DFT results

trigonal SrMn2P2 (P-3m1, trigonal) by r2SCAN+rVV10 (remark: doubtful: it relaxed to a cell whose proportions differ from the given one's by over 8%) => volume per atom 21.8 Å3/atom
orthorhombic Pb3Zr2HfO9 (Amm2, orthorhombic) by PBE+U => volume per atom 14.9 Å3/atom
orthorhombic ordered Ge0.5Si0.5O2 (Cmmm, orthorhombic), +0.75% biaxial strain in the (001) plane by GGA-PBE => volume per atom 9.0 Å3/atom
monoclinic ordered Sn0.125Ge0.125Si0.75 (Pm, monoclinic) by GFN1-xTB (tight binding) => volume per atom 23.2 Å3/atom
trigonal InBSb2 (P3m1, trigonal), at 1.5 GPa by GGA-PBE => volume per atom 25.7 Å3/atom
orthorhombic MoAg (Cmmm, orthorhombic) by TPSS => volume per atom 16.0 Å3/atom
monoclinic MgHg3Ge2Se8 (C2, monoclinic), -0.8% biaxial strain in the (001) plane by PBEsol+D3(BJ) => volume per atom 24.7 Å3/atom
tetragonal ordered Zr0.5Ti0.5N (P4/mmm, tetragonal) by PET-OMat-S (machine-learned potential) => volume per atom 11.0 Å3/atom